Computed values

* Sb4SeS3I4 (Pm): LDA (remark: doubtful: it includes the strain energy of another functional's geometry) energy of mixing from SbSeI and SbSI in the Pnma structure 2.175 meV/atom